| crystal | symmetry | system | functional | remark | result |
|---|---|---|---|---|---|
| Rb + Hg system (two neutral atoms in free space) | - | lowest electronic state found, classical scattering, repulsive part of the potential, vs. center-of-mass energy | scalar-relativistic r2SCAN | not checked against measurements | momentum-transfer cross section at 100 eV 5.41 Å²; momentum-transfer cross section at 300 eV 3.44 Å²; momentum-transfer cross section at 1000 eV 1.97 Å²; momentum-transfer cross section at 3000 eV 1.08 Å² |
| bare Cu2O(111) | - | ordered monolayer of the amine C6H7N (R-NH2 → RNH2*, R = phenyl) | rev-vdW-DF2 | this kind of calculation missed its lab check; a non-stoichiometric surface may be more stable; at one density or more, not every molecule is bonded to the surface; at one density or more, includes a rearrangement of the surface | packing density with the lower energy per molecule (3.23 vs. 4.84) 3.23 molecules/nm² |
| the reaction Ni(acac)2(g) + 4 SiH2Cl2(g) → NiSi2(s) + 2 CH3C(O)CHCCH2(g) + 2 SiCl2(g) + H2(g) + 4 HCl(g) + 2 H2O(g) | - | acac: acetylacetonate | ωB97M(2) with measured sublimation enthalpies and rev-vdW-DF2's formation energy of the solid | the same calculation in ωB97M-V missed its lab check | 298 K reaction enthalpy 8.45 eV |
| Pt2Al3 | P-3m1 | r2SCAN structure | LAK + Boltzmann transport with a constant relaxation time | the same calculation in r2SCAN missed its lab check on Hall coefficients for a constant mean free path | ordinary Hall coefficient for B ∥ a and ω_cτ ≪ 1 at 295 K (R_H < 0 for electrons) 4.65 ×10⁻¹⁰ m³/C; 295 K low-field ordinary Hall coefficient (B along c, electrons negative, holes positive) 4.93 ×10⁻¹⁰ m³/C; low-field ordinary Hall constant at 295 K, averaged over field directions (positive if hole-like) 4.75 ×10⁻¹⁰ m³/C |